r2SCAN+rVV10 gives the etch step (*Si)2(*SiF)Si• + HCl(g) → (*Si)2(*SiF)SiCl + H(g) (the dangling bond taking Cl from HCl) on Si(100)-(2×1), with one F on each dimer atom (1.18 nm² cell) (remark: its k-points omit Γ, so the gap may be too wide) a highest occupied level of the slab relative to the vacuum level before reaction of -6.46 eV, a lowest unoccupied orbital energy of the initial slab on the absolute vacuum scale of -5.38 eV and a position of the slab's highest occupied electronic level after the step and loss of any gaseous product (vacuum level set to zero) of -6.68 eV.
ωB97M-V//r2SCAN+rVV10 with a CCSD(T) cluster correction predicts that the reaction O-H* + O-InMe2* → (O)2InMe* + CH4 (later ligand exchange; following O-H* + InMe3 → O-InMe2* + CH4; the grafted In is bonded to one O of the surface) on amorphous SiO2 with 4.1 OH per nm² (1.45 nm² cell) (remark: not checked against measurements; includes a rearrangement after desorption; one patch of a glass that a learned potential made) has a desorption energy of the volatile product of -0.13 eV.